[PBEsol-1/2 on O 2p] TlPb2BiO4 (space group Pmn21), shells: O 2p: minimum direct gap minus fundamental gap (PBEsol-1/2 on O 2p) = 0.12 eV